First-principles data

Crystal, Space group, System, Functional, Remark, Result
Ti3MoCo2Si3, Amm2, "(010) surface, 10.7 Å film", optPBE-vdW, -, DOS within ~0.2 eV of EF 0.817 states/eV per atom
CaCo2BP, I4mm, -, HSE12s, -, DOS within ~0.2 eV of EF 0.203 states/eV per atom
PdNi4, -, "(110) thin film, ~8 Å thick ({210} of the parent cubic lattice)", DFT (PBEsol), -, DOS within ~0.2 eV of EF 1.746 states/eV per atom; spin polarization P close to the Fermi level -78.25 %; largest on-site spin moment 0.806 μ_B
Ba8La, I4/mmm, -, HSE06 hybrid DFT, -, DOS within ~0.2 eV of EF 1.395 states/eV per atom
Mg2YAs2(0001) surface, P-3m1, film 13.7 angstroms in thickness, r2SCAN meta-GGA, -, DOS within ~0.2 eV of EF 0.414 states/eV per atom
TiWN2(11-20) surface, P3m1, film 6.1 angstroms in thickness, HSE06 hybrid DFT, -, DOS within ~0.2 eV of EF 0.285 states/eV per atom
Y2CoAl4Ge2, I4/mmm, "(001) surface, 9.7 Å film", DFT-LDA, -, DOS within ~0.2 eV of EF 0.644 states/eV per atom
Ca2AlSi, -, "(010) thin film, roughly 11 angstroms thick, using the ordered phase's crystallographic axes, outermost calcium atoms replaced by lithium", HISS, -, DOS within ~0.2 eV of EF 0.358 states/eV per atom
La2Pd2SiAs, P-6m2, -, r2SCAN meta-GGA, -, DOS within ~0.2 eV of EF 0.489 states/eV per atom
Co2PtSi2(100) surface, P4/mbm, film 16.5 angstroms in thickness, r2SCAN-L, "doubtful: a missing or small moment may come from starting with too little spin, or none", DOS within ~0.2 eV of EF 0.704 states/eV per atom
ScAu8Ga2(001) surface, C2/m, film 19.4 angstroms in thickness, DFT (PBEsol), -, DOS within ~0.2 eV of EF 0.292 states/eV per atom
L12 Pd3Cu, -, -, HISS, -, DOS within ~0.2 eV of EF 0.667 states/eV per atom
In8Al, -, "(100) thin film, ~10 Å thick, outermost In replaced by Cd", DFT (PBEsol), -, DOS within ~0.2 eV of EF 0.384 states/eV per atom
Hg2NbF6(10-10) surface, P-31m, film 13.0 angstroms in thickness, r2SCAN meta-GGA, -, DOS within ~0.2 eV of EF 0.092 states/eV per atom
Hf3C2(11-20) surface, R-3m, film 8.2 angstroms in thickness, DFT (PBEsol), -, DOS within ~0.2 eV of EF 0.589 states/eV per atom
Ru3Rh(100) surface, Imm2, film 5.4 angstroms in thickness, HSE06 hybrid DFT, -, DOS within ~0.2 eV of EF 0.891 states/eV per atom
MgScZr2(110) surface, Pmm2, film 10.3 angstroms in thickness, DFT-LDA, -, DOS within ~0.2 eV of EF 1.395 states/eV per atom
TiTaCu(100) surface, P4/nmm, film 9.5 angstroms in thickness, HSE06 hybrid DFT, -, DOS within ~0.2 eV of EF 0.672 states/eV per atom
Ga5Ge, Cmmm, -, DFT (PBEsol), -, DOS within ~0.2 eV of EF 0.365 states/eV per atom
Hf3RhAu2Al3(10-10) surface, P-62m, film 17.3 angstroms in thickness, HSE06 hybrid DFT, -, DOS within ~0.2 eV of EF 0.319 states/eV per atom
Mg4PdBi, C2/c, "(001) surface, 5.3 Å film", r2SCAN+SOC, -, DOS within ~0.2 eV of EF 0.362 states/eV per atom
TaW2SnS8, Cm, "isolated sheet, thickness 1 layer", rVV10, -, DOS within ~0.2 eV of EF 0.396 states/eV per atom
Ba3Ge4(100) surface, Immm, film 10.6 angstroms in thickness, DFT (PBEsol), -, DOS within ~0.2 eV of EF 0.402 states/eV per atom
Ti4RhPd(101) surface, P4/mmm, film 11.6 angstroms in thickness, BEEF-vdW, -, DOS within ~0.2 eV of EF 0.909 states/eV per atom